Simulation summary

Cr₃NbS₈ (R3̄m); r2SCAN; modulus of rigidity (G): 25.1 GPa; E-modulus: 64.6 GPa; ν: 0.29; ρ_calc: 3.71 g/cc; hydrostatic bulk modulus: 51.1 GPa; elastic anisotropy index Aᵁ: 0.19
Mn₅B₂P (I4/mcm); r2SCAN; modulus of rigidity (G): 136 GPa; E-modulus: 327 GPa; ν: 0.20; ρ_calc: 6.84 g/cc; hydrostatic bulk modulus: 182 GPa; elastic anisotropy index Aᵁ: 0.26